First-principles data

With r²SCAN+rVV10, we obtain for (0001)-oriented wurtzite Zn0.67Mg0.33O between shorted (111)-oriented copper electrodes (8 cation layers, chemically ordered alloy with zigzag chains of the minority cation, face-centered cubic Cu strained to fit the film, sharp single-domain model, interface from which the polarization points away) (remark: not checked against measurements) an areal density of contacts from the film's O to the electrode's Cu of 11.0 per nm², a shortest length of contacts from the film's O to the electrode's Cu of 2.00 Å, a mean length of contacts from the film's O to the electrode's Cu of 2.11 Å, an areal density of contacts from the film's Zn to the electrode's Cu of 12.2 per nm², a shortest length of contacts from the film's Zn to the electrode's Cu of 2.81 Å and a mean length of contacts from the film's Zn to the electrode's Cu of 2.90 Å.